Compound	Symmetry	Case	experimental value	Functional	Remark	Result
cubic BaTiO3	Pm-3m	-	-	DFT-PBE	doubtful	hole mass (harmonic mean over directions) 1.185 m_e
orthorhombic InB2Sb3	Imm2	-	-	PET-MAD-S 1.6 (machine-learned potential)	without LO-TO splitting	top optical phonon 542 cm-1
orthorhombic Al4AgNiMn2	Pmmm	-	-	DFT-PBEsol	-	density of states within about 0.2 eV of the Fermi level 0.402 states/eV per atom; spin polarisation near the Fermi level -18.66 %; largest spin moment on one atom 2.233 μB
monoclinic Al4NiPt2Co	Pm	-	-	DFT-PBEsol	-	volume 13.1 Å³/atom
monoclinic Al5Sc3N8	Cm	-	-	DFT-PBEsol	-	density 3.385 g/cm³; mean distance to the nearest neighbour 1.923 Å; lattice constant a 20.73 Å; lattice constant b 3.260 Å; lattice constant c 5.765 Å; β of the conventional cell 106.0 °
antiperovskite PbCa3O	Pm-3m	-	-	MACE-MPA-0 (machine-learned potential)	-	shear modulus (Hill average) 40.10 GPa; Young's modulus (Hill average) 96.24 GPa; elastic constant C11 94.77 GPa; elastic constant C12 32.85 GPa; elastic constant C44 47.67 GPa; Poisson's ratio (Hill average) 0.200
monoclinic Ga3InN4	Cm	-	-	MACE-MPA-0 (machine-learned potential)	-	volume 12.6 Å³/atom
BaSrCoNiO5	Pmmm	at 6 GPa	-	DFT (LDA)	-	net moment 0.39 μB/atom
CuZnSn2O6	R3	at 8 GPa	-	PBE+D3	-	density of states at the Fermi level 0.467 states/eV per atom; spin polarisation near the Fermi level -100 %; largest spin moment on one atom 0.631 μB
monoclinic ReW2TaS8	P2/m	-	-	r2SCAN+D3(BJ)	-	lattice constant a 5.601 Å; lattice constant b 3.237 Å; lattice constant c 12.18 Å; density 7.542 g/cm³; mean distance to the nearest neighbour 2.417 Å; β of the conventional cell 98.63 °
WSSe	-	2D sheet, biaxially strained in plane by +1.5%	-	DFT-PBEsol	-	lowest optical phonon at the zone centre (negative if imaginary) 200.6 cm⁻¹
epsilon-Ti2N	P4_2/mnm	uniaxially strained by -3% along [100]	unstrained Ti2N (P42/mnm): density 4.91 g/cm³ (X-ray density); unstrained Ti2N (anti-rutile type, P42/mnm): a = 4.943, c = 3.036 Å (298 K)	DFT-PBE	-	lattice constant c 3.039 Å; density 4.950 g/cm³; mean distance to the nearest neighbour 2.074 Å; shortest distance from Ti to its first shell of neighbours 2.074 Å; longest distance from Ti to its first shell of neighbours 2.075 Å; mean transverse strain 1.000 %
A15 V3Ga	Pm-3n	no spin	-	DFT (r2SCAN)	-	density of states within about 0.2 eV of the Fermi level 1.718 states/eV per atom; energy relative to the ferromagnetic start 13.47 meV per V atom
trigonal Hf2Se3Te	P-3m1	P3m1 site ordering, fraction of unlike pairs = 12%	-	PET-MAD-S 1.6 (machine-learned potential)	doubtful: it includes the strain energy of another functional's geometry	energy relative to the P3m1 order with 25% unlike pairs 2.670 meV/atom
rhombohedral TiMg2SiO6	R3	uniaxially strained by +2% along [0001]	-	MACE-MPA-0 (machine-learned potential)	-	lowest optical phonon at the zone centre (negative if imaginary) 207.9 cm⁻¹
tetragonal MnAgSrAs2	I-4m2	-	-	optB88-vdW	doubtful: it includes the strain energy of another functional's geometry	energy of formation -0.48 eV/atom
cubic TiN	Fm-3m	fixed ZrN cell	unstrained TiN (cubic, Fm-3m): bulk modulus 325 GPa	DFT-PBE	-	bulk modulus 82 GPa
orthorhombic In3P2As	C222_1	-	-	DFT-PBE	-	volume 27.3 Å³/atom
MgZnTi2O6	R3	+0.5% biaxial strain in the (0001) plane	-	DFT-PBE	-	volume 10.7 Å³/atom
monoclinic CuAgZr4	C2/m	+2.25% (010) biaxial strain	-	DFT (r2SCAN)	-	density of states within about 0.2 eV of the Fermi level 0.595 states/eV per atom; energy relative to the unstrained cell 10.89 meV/atom; mean in-plane stress, positive in tension 3.836 GPa
orthorhombic ZrHf3Se8	Cmmm	-	-	DFT-PBEsol	-	density 7.789 g/cm³; mean distance to the nearest neighbour 2.734 Å; lattice constant a 8.310 Å; lattice constant b 13.17 Å; lattice constant c 4.901 Å; mean distance from the Se site to its 4 nearest neighbours 2.809 Å
triclinic ZnCdO2	P1	-	-	DFT-PBE	doubtful: so small a gap may close between the k-points	theoretical band gap 0.10 eV
orthorhombic CaPbH4	Pmn2_1	-	-	PET-OMat-S (machine-learned potential)	-	bulk modulus 36 GPa
orthorhombic Sn2SrCaO6	Pmm2	-	-	r2SCAN+rVV10	-	mean electron mass 0.22 m_e